Calculated properties

With PET-OMAD-S (machine-learned potential), we obtain for Sn2GePb (P3m1, No. 156) a lowest zone-centre optic mode frequency (negative when imaginary) of 19.94 1/cm.
With PET-OMat-S (machine-learned potential), we obtain for CdHgSTe (R3m) a lowest zone-centre optic mode frequency (negative when imaginary) of 16.31 1/cm.
With PBE, we obtain for NaBi (P4/mmm, No. 123) (at 0.5 GPa) a lowest zone-centre optic mode frequency (negative when imaginary) of 114.6 1/cm.
Calculations on AlIn2GaAs4 (P-42m) (+1.6% uniaxial strain along [001], other dimensions held) with PBEsol yield a lowest zone-centre optic mode frequency (negative when imaginary) of 50.10 1/cm.
With PET-OMat-S (machine-learned potential), we obtain for α-quartz GeO2 (P3221, No. 154) (at 3 GPa) a lowest zone-centre optic mode frequency (negative when imaginary) of 116.8 1/cm.
With PBE+D3(BJ), we obtain for In4Se3S (P3m1) a lowest zone-centre optic mode frequency (negative when imaginary) of 17.79 1/cm.
With LDA, we obtain for a nanosheet of Ca2CuO2Br2 (+2.4% biaxial strain in its plane) a lowest zone-centre optic mode frequency (negative when imaginary) of 57.00 1/cm.
With PBE+D3(BJ), we obtain for ReSTe (P63mc, No. 186) a lowest zone-centre optic mode frequency (negative when imaginary) of 23.97 1/cm.